According to HSE06 on r²SCAN geometries, an O atom (bonded to 1 In, 1 Ga and 1 Zn; 2.90 Å from the defect) at an O vacancy holding two H (charge +2; as one H on metal and a hydroxyl; the missing O was bonded to 2 In and 2 Zn; nearest metals In at 2.0 Å, In at 2.2 Å, Zn at 2.2 Å, Zn at 2.3 Å and Ga at 3.4 Å) in low-density non-crystalline InGaZnO4 (mass density 5.24 g/cm³) (remark: such values missed their lab check; a learned potential made the glass) has a quadrupole coupling C_Q of ¹⁷O of 5.77 MHz.